{"formula": "Ag2MgSiTe4", "sg": "I-42m", "case": "(100) facet, 6.3 Å film", "xc": "PET-OMAD-S (machine-learned potential)", "remark": "doubtful: the cells may differ in a second way, such as a distortion that only some of them made, so their differences needn't come from the stated change", "surface energy [J/m2]": 0.17}
{"formula": "Mg6Ir2Ag intermetallic", "sg": "P-3m1", "xc": "MACE-MPA-0 (machine-learned potential)", "remark": "without LO-TO splitting", "highest zone-center phonon frequency [cm-1]": 312}
{"formula": "Ga3In2PSb4", "sg": "R3m", "xc": "HSE12s+SOC", "remark": "doubtful: the k-points may have missed a band edge, or a crossing of bands", "calculated smallest direct gap [eV]": 0.250}
{"formula": "cesium rubidium scandium fluoride Cs2RbScF6", "sg": "Fm-3m", "case": "(110) facet, 13.2 Å film", "xc": "DFT (LDA)", "remark": "doubtful: it includes the strain energy of another functional's geometry", "surface energy [J/m2]": 0.34}
{"formula": "magnesium nitride Mg3N2", "sg": "Ia-3", "case": "Br-on-N substitution (Br(N)) (site 2 of 2), 1 in 16", "xc": "DFT (r2SCAN)", "remark": "doubtful", "substitution energy [eV]": 4.40}
{"formula": "NbIrCo intermetallic", "sg": "P6_3/mmc", "case": "(10-10) facet, 10.9 Å film", "xc": "MS-PBEl", "density of states within about 0.2 eV of the Fermi level [states/eV per atom]": 0.707}
{"formula": "Hf2S2SeTe", "sg": "P1", "xc": "r2SCAN+D3(BJ)", "lattice constant a [Å]": 3.722, "lattice constant b [Å]": 6.466, "lattice constant c [Å]": 13.17}
{"formula": "B2 AlPd", "case": "Ta-on-Pd substitution (Ta(Pd)), 1 in 16", "xc": "DFT (PBEsol)", "density of states within about 0.4 eV of the Fermi level [states/eV per atom]": 0.365}
{"formula": "mercury zinc sulfide HgZn2S3", "sg": "R3m", "xc": "hybrid DFT (HSE06)", "volume [Å³/atom]": 21.9}
{"formula": "strontium copper germanide SrCuGe", "sg": "I4_1md", "case": "(110) facet, 7.6 Å film", "xc": "DFT (PBEsol)", "density of states within about 0.2 eV of the Fermi level [states/eV per atom]": 0.663}
{"formula": "B3PAsSb", "sg": "Cm", "case": "neutral Sb vacancy defect (Vac(Sb)), 36-atom cell", "xc": "DFT (PBEsol)", "remark": "doubtful: the moment doesn't fit the electron count, so bands are partly filled on this k-mesh", "calculated gap between filled and empty levels [eV]": 0.000}
{"formula": "TaRh2Zn intermetallic", "sg": "I4/mmm", "case": "(100) facet, 4.1 Å film", "xc": "BLYP", "density of states within about 0.2 eV of the Fermi level [states/eV per atom]": 0.841}
{"formula": "Pd2Ni3GeSi3", "sg": "Amm2", "case": "(010) surface, 5.4 Å film", "xc": "hybrid DFT (HSE06)", "remark": "doubtful: it includes the strain energy of another functional's geometry", "surface energy [J/m2]": 1.77}
{"formula": "LaIrNi2 intermetallic", "sg": "R3m", "case": "(11-20) facet, 6.3 Å film", "xc": "hybrid DFT (HSE06)", "density of states within about 0.2 eV of the Fermi level [states/eV per atom]": 0.639}
{"formula": "HgIn4Sb4Te", "sg": "Cm", "xc": "PET-OMAD-S (machine-learned potential)", "volume [Å³/atom]": 34.6}
{"formula": "cesium potassium nickel fluoride Cs2KNiF6", "sg": "Fm-3m", "case": "(110) facet, 12.5 Å film", "xc": "DFT (r2SCAN)", "mean distance to the nearest neighbour [Å]": 2.184, "distance between the film's outermost nuclei [Å]": 11.74, "shortest distance between two atoms [Å]": 1.787}
{"formula": "Sc2InHf2N5", "sg": "C2/m", "case": "neutral O interstitial, 30-atom cell", "xc": "DFT (LDA)", "density of states within about 0.4 eV of the Fermi level [states/eV per atom]": 0.192}
{"formula": "strontium copper germanide Sr3Cu2Ge3", "sg": "Cmcm", "case": "neutral Ge interstitial (Ge(i)), 32-atom cell, from the pure elements", "xc": "DFT (r2SCAN)", "formation energy [eV]": 0.13}
{"formula": "SnSrGeO5", "sg": "C2/c", "case": "In-on-Ge substitution (In(Ge)), 1 in 4", "xc": "DFT (r2SCAN)", "calculated widest gap near the Fermi level [eV]": 2.591, "calculated gap between filled and empty levels [eV]": 0.162}
{"formula": "Co4ZnGa3", "sg": "P4/mmm", "case": "(110) surface, 4.0 Å film", "xc": "DFT (r2SCAN)", "density of states within about 0.2 eV of the Fermi level [states/eV per atom]": 0.603, "spin polarisation near the Fermi level [%]": -37.80, "largest spin moment on one atom [μB]": 1.702}
{"formula": "FeGa3 intermetallic", "sg": "P4_2/mnm", "case": "Na-on-Fe substitution (Na(Fe)), 1 in 8", "xc": "BEEF-vdW", "remark": "doubtful: it includes the strain energy of another functional's geometry", "substitution energy [eV]": 3.54}
{"formula": "Ta2MoCo8Ni intermetallic", "sg": "P3m1", "xc": "hybrid DFT (HSE06)", "density of states within about 0.4 eV of the Fermi level [states/eV per atom]": 0.424, "spin polarisation near the Fermi level [%]": -14.32, "largest spin moment on one atom [μB]": 2.071}
{"formula": "titanium manganese selenide Ti2MnSe6", "sg": "C2/m", "case": "vanadium-on-Ti substitution, 1 in 6", "xc": "PET-OMat-S (machine-learned potential)", "remark": "doubtful: it includes the strain energy of another functional's geometry", "substitution energy [eV]": 1.32}
{"formula": "Pt2Sn2SSe7", "sg": "Cm", "case": "two-dimensional structure, 1 layer", "xc": "r2SCAN+rVV10", "cleavage energy [J/m2]": 0.32}